DFT results

With DFT (r2SCAN), we obtain for La2Rh3Ir2B4 (Fmmm) a theoretical band gap with spin-orbit coupling of 0.00 eV.

Calculations on Sb$_2$O$_2$Se (I4/mmm) with r2SCAN shifted to the HSE06 gap yield a refractive index at long wavelengths of 3.66, an electronic permittivity of 13.4, a refractive index at 589 nm of 4.34, a birefringence at long wavelengths of 0.603, a birefringence at 589 nm of 0.854 and an onset of direct absorption at 1 per μm of 1.55 eV.

With DFT (r2SCAN), we obtain for Sr2Al3Sn (R-3m) a mean Bader basin volume (Sr) of 19.9 Å³, a mean Bader basin volume (Al) of 24.4 Å³ and a mean Bader basin volume (Sn) of 35.5 Å³.

With r2SCAN+rVV10, we obtain for Ba$_2$Pd$_4$GeBi$_3$ (P$\bar{4}$m2) an absorption of a small sphere in water (400 to 700 nm) of 28 μm²/μm³ and an absorption of a small sphere in water (700 to 1350 nm) of 6.8 μm²/μm³.

Calculations on BaNiCo$_3$O$_8$ (R$\bar{3}$m) with r2SCAN+U yield a log moment slope with log volume of 2.48 and a hydrostatic bulk modulus of 73.6 GPa.

With r2SCAN+rVV10 shifted to the HSE06 gap, we obtain for C$_{20}$H$_{10}$Br$_2$N$_2$ (C2/c) a refractive index at 589 nm (at 27° from a) of 1.60, a refractive index at 589 nm (at 21° from c) of 2.31 and a refractive index at 589 nm (along b) of 2.77.

With DFT (r2SCAN), we obtain for NiPtSn$_2$ (P$\bar{3}$m1) a states at the Fermi level of 0.41 per eV per atom.

With r2SCAN+rVV10, we obtain for C$_9$H$_{19}$O$_5$P (P$\bar{1}$) an energy above hull of 111 meV/atom, a cohesive energy of 4.37 eV/atom and a density of 1.54 g/cm³.

Calculations on SrAg$_4$In$_2$Al (R$\bar{3}$m) with DFT (r2SCAN) yield a volume of 22 Å³ per atom.

With DFT (r2SCAN), we obtain for Sc$_4$GaCBi (Cmcm) an energy of formation of -0.8 eV per atom.

Calculations on HfTa5Nb6 (Immm) with DFT (r2SCAN) yield a nearest neighbours (Ta–Nb) of 2.83 Å and a nearest neighbours (Hf–Nb) of 2.93 Å.

Calculations on V4SiC2S (P-6m2) with DFT (r2SCAN) yield a permittivity at 633 nm (ε1) of -4.3 and a permittivity at 633 nm (ε2) of 19.